{"compound": "ordered Sn0.25Si0.25Ge0.5", "space_group": "Pmn21", "method": "MS-B86bl", "remark": "doubtful: it includes the strain energy of another functional's geometry", "mixing energy relative to SnGe and SiGe in the Pmna structure [meV per atom]": 53.63}